{"compound": "Al1 Mg2 Na1 S1 Se3", "space_group": "Cm, #8", "method": "PBEsol", "shear modulus (Hill average) [GPa]": 11.86, "Young's modulus (Hill average) [GPa]": 32.36, "highest zone-centre vibration of the computed cell [cm⁻¹]": 419.5, "energy of mixing from NaMg2AlS4 and NaMg2AlSe4 in the I-42m structure [meV/atom]": 1.931, "Poisson's ratio (Hill average)": 0.365, "longitudinal speed of sound in a polycrystal [km/s]": 4.280}
{"compound": "Ge5 Te1 Y8", "space_group": "I-4, #82", "system": "Pb_Ge defect (site 1 of 2), 1-in-10 replacement", "method": "HSE06", "substitution energy [eV]": 0.8}
{"compound": "As1 Se3 Tl1", "space_group": "P2_1, #4", "system": "V_Se^{×} defect (site 2 of 3), 40-site supercell, all Δμ = 0 relative to the elemental phases", "method": "PET-OMAD-S (machine-learned potential)", "defect formation energy [eV]": 0.3}
{"compound": "Al3 Au1 La2 Pd4", "space_group": "P-4m2, #115", "system": "Al_La^{×} defect, 40-site supercell, all Δμ = 0 relative to the elemental phases", "method": "MACE-MPA-0 (machine-learned potential)", "defect formation energy [eV]": 2.2}
{"compound": "Rh8 V1", "space_group": "I4/mmm, #139", "method": "MS1", "remark": "doubtful: it includes the strain energy of another functional's geometry", "energy of formation [eV/atom]": -0.2}
{"compound": "BaYIn2", "space_group": "P4/mmm", "system": "neutral Y-on-In antisite, 32-atom cell", "method": "rev-vdW-DF2", "density of states within about 0.4 eV of the Fermi level [states/eV per atom]": 0.820}
{"compound": "Mo1 Ti4", "space_group": "P2_1/m, #11", "system": "(010) surface, 8.7 Å thick film", "method": "MACE-MPA-0 (machine-learned potential)", "surface energy [J/m2]": 1.7}
{"compound": "Cu3 In1", "space_group": "P6_3/mmc, #194", "system": "Sn_In defect, 1-in-6 replacement", "method": "MACE-MPA-0 (machine-learned potential)", "substitution energy [eV]": 0.0}
{"compound": "Sr6Sb3O2", "space_group": "I4/mmm", "system": "(101) surface, 9.7 Å film", "method": "HSE06", "remark": "doubtful: it includes the strain energy of another functional's geometry", "surface energy [J/m2]": 0.5}
{"compound": "Mo4 Ta5 V1", "space_group": "P4/mmm, #123", "system": "(110) surface, 4.5 Å thick film", "method": "HSE06", "remark": "doubtful", "density of states within about 0.2 eV of the Fermi level [states/eV per atom]": 0.845}
{"compound": "reidite (ZrSiO4)", "space_group": "I41/a", "system": "Sb substituting for Si, 1 in 8", "method": "r²SCAN+rVV10", "computed widest gap near the Fermi level [eV]": 2.700, "computed gap between filled and empty levels [eV]": 0.460, "lab value": "undoped ZrSiO4 (phase not stated): band gap = 6.5 eV (approximate)"}
{"compound": "B6 Ca1 Cr2", "space_group": "Immm, #71", "system": "Mo_Cr defect, 1-in-6 replacement", "method": "PBEsol", "density of states within about 0.4 eV of the Fermi level [states/eV per atom]": 0.413}
{"compound": "Al6 Ni3 Pt1", "space_group": "P3m1, #156", "system": "(11-20) surface, 4.1 Å thick film", "method": "PBEsol", "work function [eV]": 4.7}
{"compound": "Pd2In", "space_group": "Pnma", "system": "Ni substituting for Pd (site 1 of 2), 1 in 16", "method": "optPBE-vdW", "remark": "doubtful: it includes the strain energy of another functional's geometry", "substitution energy [eV]": 0.8}
{"compound": "C5 Ti3 V2", "space_group": "C2/m, #12", "system": "(010) surface, 4.2 Å thick film", "method": "r²SCAN+rVV10", "density of states within about 0.2 eV of the Fermi level [states/eV per atom]": 0.444}
{"compound": "Al4 Hf1 Ni2 Y1", "space_group": "Amm2, #38", "system": "(010) surface, 10.1 Å thick film", "method": "r²SCAN+rVV10", "work function [eV]": 4.3}
{"compound": "Cs3Ag3P2", "space_group": "R-3m", "system": "neutral H interstitial, 32-atom cell, from the pure elements", "method": "HSE06", "remark": "doubtful: it includes the strain energy of another functional's geometry", "defect formation energy [eV]": 1.4}
{"compound": "Al1 Au6 Pd2", "space_group": "C2/m, #12", "system": "(100) surface, 7.0 Å thick film", "method": "r²SCAN", "surface energy [J/m2]": 1.0}
{"compound": "Ir1 Mg1 Zn2", "space_group": "I4/mmm, #139", "system": "Rh_Ir defect, 1-in-9 replacement", "method": "r²SCAN+rVV10+SOC", "remark": "doubtful: it includes the strain energy of another functional's geometry", "substitution energy [eV]": -0.3}
{"compound": "Au1 Pt1 W1", "space_group": "P4/nmm, #129", "system": "(100) surface, 5.5 Å thick film", "method": "PBEsol", "surface energy [J/m2]": 2.1}
{"compound": "Fe4 Ni3 Rh1", "space_group": "Pmma, #51", "system": "V_Ni^{×} defect (site 2 of 3), 32-atom simulation cell", "method": "PBEsol", "density of states within about 0.4 eV of the Fermi level [states/eV per atom]": 1.153, "spin polarisation near the Fermi level [%]": -15.75, "net spin moment of the cell [μB]": 49.98, "largest spin moment on one atom [μB]": 2.665}
{"compound": "alpha-YC2", "system": "Si_C defect, 1-in-16 replacement", "method": "HSE06", "substitution energy [eV]": 1.8}
{"compound": "Cr5 Se4 Te4", "space_group": "C2/m, #12", "method": "PBEsol", "lattice constant a [Å]": 11.87, "lattice constant b [Å]": 7.485, "lattice constant c [Å]": 8.232}
{"compound": "alpha-CaB2H8", "space_group": "Fddd, #70", "method": "PBEsol", "computed widest gap near the Fermi level [eV]": 4.464, "computed gap between filled and empty levels [eV]": 4.464}